First-principles data

cluster of 3 Mn atoms on the bare RuO2(110) surface, most stable configuration found, no reaction with the surface / RPBE (remark: the same calculation in r2SCAN+rVV10 missed its lab check; a much lower form may have been missed; rests on an intact structure that is metastable against reacting with the surface; the slab's magnetism may be an artefact; its magnetic state differs between methods) / energy gain per atom on clustering of isolated adatoms (positive if clustering is favourable): -0.12 eV / single-atom removal energy, referenced to an isolated adatom on the surface: -0.02 eV / Eb/n relative to isolated gas-phase atoms (positive = bound): 3.03 eV
cluster of 3 Ta atoms on Mo(110) precovered with 0.5 ML of O at threefold sites in a (2×1) pattern, putative global minimum, including any reaction with the surface / GGA-PBEsol (remark: the same calculation in r2SCAN+rVV10 missed its lab check; it reacts with the surface, and a lower structure may well be missing) / energy gain per atom on clustering of isolated adatoms (positive if clustering is favourable): 1.25 eV / formation energy per metal atom (reference: bulk metal): 0.18 eV / Eb/n relative to isolated gas-phase atoms (positive = bound): 8.75 eV